Compound & Symmetry & Case & Functional & Remark & Result \\
\hline
Mg1 P2 & Pna21, No. 33 & - & GGA-PBEsol & - & static εr 9.7 \\
Hf1 S6 Zr2 & P-3m1, No. 164 & - & r²SCAN & - & volume 19.5 Å³ per atom \\
Al1 Co1 Cu1 (100) surface & P21/m, No. 11 & film 15.4 angstroms in thickness & LDA & - & magnetization M 0.41 μ_B/atom \\
CoSeS & P3m1 & - & r²SCAN+rVV10 & - & volume 16.5 Å³ per atom \\
PdTeSe & P21/m & - & r²SCAN & - & formation energy from the elements -0.32 eV per atom \\
SrI2 & R-3m & Se substituting for I (site 2 of 2), 1 in 16 & r²SCAN+D3(BJ) & - & calculated largest gap near EF 3.236 eV; calculated E_LUMO − E_HOMO 0.903 eV \\
V5Cr4Zn & P4/mmm & (101) surface, 5.7 Å film & HSE12s & doubtful: it includes the strain energy of another functional's geometry & γ_surf 3.07 J/m² \\
Au1 Mn2 Zr3 (110) surface & P4/mmm, No. 123 & film 6.7 angstroms in thickness & PBEsol+DMFT & - & largest long-lived d-shell local moment in the paramagnetic state 1.669 μB; largest instantaneous d-shell moment m_inst 2.516 μB; ratio of the quasiparticle effective mass to the band mass 2.257 \\
NpO2 & Fm-3m & (110) surface, 3.8 Å film & r²SCAN+SOC & - & ionisation energy 3.67 eV \\
In2 Te3 & P1, No. 1 & atomically thin sheet, layer count 2 & rVV10 & doubtful & electron affinity 5.18 eV \\
Ag2 S1 Sn1 Te2 & Cm, No. 8 & Se-for-Te substitution, 1/12 substitution & HSE & doubtful: it includes the strain energy of another functional's geometry & substitution energy -0.21 eV \\
As2 Ba8 N4 P1 Sb1 Zn4 & Cm, No. 8 & - & r²SCAN & - & electron effective mass m* 1.03 mₑ \\
Co1 Ta3 & Pm-3n, No. 223 & Au-for-Co substitution, 1/8 substitution & r²SCAN & - & DOS near EF (about ±0.4 eV) 0.780 states/eV per atom \\
vysotskite (PdS) & - & Li-for-Pd substitution (site 3 of 3), 1/16 substitution & GAM & doubtful: it includes the strain energy of another functional's geometry & substitution energy -0.55 eV \\
Ba3 Ni2 O6 (101) surface & I4/mmm, No. 139 & film 7.6 angstroms in thickness & r²SCAN & - & electron affinity 4.23 eV \\
Ru6Co8CuAg & P1 & - & r²SCAN & - & DOS near EF (about ±0.4 eV) 0.963 states/eV per atom; spin polarisation in the vicinity of the Fermi level -25.10 %; maximum site-projected spin moment 1.941 μB \\